harmonic transition-state theory on RPBE//rev-vdW-DF2 predicts that CH2CH* + O* -> C2H2* + OH* on Ir (100) has a log10 of the forward rate constant in site⁻¹ s⁻¹ at 200 °C and unit coverages of 3.5, a log10 of the forward rate constant in site⁻¹ s⁻¹ at 300 °C and unit coverages of 5.2, a log10 of the forward rate constant in site⁻¹ s⁻¹ at 400 °C and unit coverages of 6.4 and a log10 of the reverse rate constant in s⁻¹ at 300 °C, per site at unit coverages of -1.1.

r2SCAN predicts that an Ag atom occupying an Ru site in amorphous Ru50Zr50 (mean value over the sites sampled) (remark: a learned potential made the glass) has a net atomic charge of Ag from Bader analysis of -1.01 e, a V_Bader(Ag) of 21.0 Å^3, a magnetic moment per Ag atom of 0 μ_B and a NN distance around Ag of 2.77 Å.

HISS gives oxygen vacancy near the SiO2/Ge(001) interface (layer: amorphous SiO2, distance from interface 2: 5.3 Å, bonded atoms: 2 Si) (remark: one site in one model; shallow levels aren't counted) a stable charge state throughout the Ge band gap of 0.00 e.

r²SCAN+rVV10//rev-vdW-DF2 predicts that the reaction Co(CH2CHCH2)(CO)3* → Co(CO)3* + CH2CHCH2* on Co/Si-terminated CoSi(100) precovered with 5.1 I per nm² (1.56 nm² cell) (remark: the same calculation in rev-vdW-DF2 missed its lab check on clean surfaces' barriers; any barrier to entering the layer is left out; the slab's lower magnetic state isn't used) has a transition-state level on the energy profile, with the gas-phase reactant as zero of 0.39 eV.

PBE0-D3(BJ)//ωB97X-D3(BJ) predicts that the protonolysis reaction SiHCl3(g) + PH3(g) → PH2SiHCl2(g) + HCl(g) has a molar reaction enthalpy Δ_rH at T = 298 K of 63.9 kJ mol⁻¹.

r²SCAN on HSE06 geometries gives Ag on Ge's site in rutile GeO2 (space group P42/mnm) (charge 0, spin 1/2, about D2h symmetry, nucleus: O with 2 Ge at 1.82 Å and 1 Ag at 2.05 Å, 2.05 Å from the atom with the most spin, mean of 2 alike) a C_Q(¹⁷O) of 8.34 MHz and a ∫(ρ↑ − ρ↓) dV over the atom's Voronoi cell of 0.173 electrons.

LAK with a full core hole on r²SCAN geometries gives an O atom (neighbours Ga at 1.91 Å (which has 5 O), In at 2.07 Å (5 O), In at 2.12 Å (5 O); 2.42 Å from the defect) at an O vacancy (charge +2; the missing O was bonded to 3 In and 1 Zn; nearest metals In at 2.2 Å, In at 2.3 Å, In at 2.6 Å, Zn at 2.7 Å and Ga at 3.1 Å) in a-InGaZnO4 cooled at a rate of 3 × 10¹² K/s (broadening width 1 eV, energies corrected to reproduce the experimental peak in ZnO) (remark: such values missed their lab check; a learned potential made the glass) a photon energy of the 5th of 5 absorption maxima at the oxygen K edge of 547.1 eV.

LAK on r²SCAN geometries predicts that an In atom (bonded to 5 O; to 6 O without the defect; 2.48 Å from the defect) at an O vacancy (charge 0; the missing O was bonded to 1 In and 3 Ga; nearest metals Ga at 1.5 Å, Ga at 2.0 Å, Ga at 2.4 Å, In at 2.5 Å and Ga at 3.2 Å) in amorphous In-Ga-Zn oxide (In:Ga:Zn = 1:4:1) (remark: such values missed their lab check, which had only other elements; a learned potential made the glass) has a nuclear quadrupole interaction constant C_Q(¹¹⁵In) of 202 MHz.

DD-r²SCAN predicts that a W interstitial in baddeleyite-type HfO2 (spin magnetic moments of 1 and 0 μB in charge states -1 and -2, respectively) has a double acceptor level (2−/−) above E_v of 5.67 eV and a double acceptor level (2−/−) below E_c of 0.91 eV.

ωB97X-D3(BJ) predicts that the TS for the homogeneous vapor-phase exchange of ligands that converts AlF3 and SiCl(CH3)3 into AlClF2 and SiF(CH3)3 (on the singlet potential energy surface) has an imaginary frequency ν‡ (absolute value) of 181 cm⁻¹ and a sum of Hirshfeld charges on the atoms of the first reactant of -0.21 e.

r²SCAN+rVV10 predicts that a tetragonal P4mm BaTiO3(001) ferroelectric capacitor with Pt(001) electrodes under short-circuit boundary conditions (17 cation planes thick, ending in BaO, fcc Pt strained to fit the film, abrupt single-domain model, with Sr in place of all the outermost cations at its top interface, at the top electrode) (remark: this method missed its lab check; includes any change in the interface's bonding) has a ferroelectric modulation of the electron barrier height (polarisation away from minus towards the electrode) of 0.32 eV and a screening length λ_eff of 0.040 Å.

HSE06 on r²SCAN geometries gives an O atom (bonded to 4 Zn; 1.91 Å from the defect) at interstitial H (charge +1; as a hydroxyl; nearest metals Zn at 2.4 Å, Zn at 2.5 Å, Zn at 2.6 Å, Zn at 2.8 Å and Zn at 2.8 Å) in amorphous gallium zinc oxide with an atomic Ga:Zn ratio of 1:5 (remark: such values missed their lab check; a learned potential made the glass) a ¹⁷O C_Q of 4.36 MHz.

PBEsol gives the band of the O-H stretch of hydrogen-bonded OH bonded to Si (one mode per cell) at the reacting site before the step Zr-O-H* + Hf(NMe2)4 → Zr-O-Hf(NMe2)3* + HNMe2 (earlier: ZrCl4 binds at O-H and loses Cl as HCl, then H2O replaces the grafted group's Cl with OH, releasing HCl (three times)) on Q³ α-cristobalite SiO2(101) surface (4.9 SiOH nm⁻²) (slab model with a cell area of 1.6 nm²) (remark: such values missed their lab check in r2SCAN+rVV10) a harmonic vibrational frequency of 3113 cm⁻¹.

r2SCAN gives the complex formed by an In atom occupying a Sn lattice site and a N atom occupying an O lattice site in α-SnO (charge 0, Cs symmetry, local vibrational mode: the highest of 2) (remark: its lab check passed, but had no case like this) a change in harmonic vibrational frequency on ¹⁵N labelling of the ¹⁴N atom of the defect of -14.5 cm⁻¹.

binary-encounter-Bethe (BEB) theory on Hartree-Fock orbitals with an ωB97M-V threshold gives gaseous CaH (name: calcium monohydride) (remark: this method missed its lab check) a peak electron-impact TICS of 6.83 Å².

r²SCAN+rVV10 gives HBr on alpha-Al2O3(0001) bearing 5.1 singly coordinated OH and 5.1 bridging OH per nm² (adsorbed as the whole molecule, 0.73 per square nanometre) (remark: at best metastable, as a reacted form is lower in r2SCAN+rVV10) an E_def(surface) of 0.03 eV, a deformation energy of the adsorbate of 0.00 eV, an adsorbate-surface interaction energy relative to the deformed fragments of -0.32 eV, a nonlocal vdW term of the adsorption energy of -0.13 eV, an adsorption-induced change in zero-point energy of 0.05 eV and a maximum adsorbate vibrational wavenumber (harmonic approximation) of 2581 cm⁻¹.